Calculated properties

freestanding (010)-oriented antipolar Pbca HfO₂ thin film with a thickness of 6 cation layers, indexing cell 10.0 Å × 5.2 Å × 5.0 Å, O-to-NH substitution density of 2 per 50 Å² per side by r2SCAN on r2SCAN+rVV10 geometries (remark: not checked against measurements; sensitive to the arrangement of H) → magnitude of the difference between its faces' vacuum levels 0.00 eV